{"formula": "MoWO6", "sg": "P21/m", "case": "2 + 2 superlattice", "xc": "DFT (LDA)", "volume [A^3/atom]": 14}
{"formula": "Ta2AsP", "sg": "Cm", "xc": "SevenNet-0 (machine-learned potential)", "volume [A^3/atom]": 17}
{"formula": "MgZnSe2", "sg": "Pmc21, orthorhombic", "case": "SL with (m, n) = (3, 3)", "xc": "DFT (PBEsol)", "volume [A^3/atom]": 24}
{"formula": "Al2Ga2SbAs3", "sg": "R3m, rhombohedral", "xc": "DFT (r2SCAN)", "volume [A^3/atom]": 24}